According to rev-vdW-DF2, the surface reaction HI_ad → H_ad + I_ad on Ru(0001) in the presence of 11.8 preadsorbed O per nm² (1.02 nm² cell) (remark: the saddle is mainly another motion than the bond's breaking) has an iodine-hydrogen distance in the activated complex (bond being broken) of 1.71 Å, an imaginary frequency of the transition state (magnitude, rigid slab) of 490 cm-1, a q_ads(TS), net Bader charge of 0.18 e and a zero-point energy contribution to the forward activation barrier of -0.06 eV.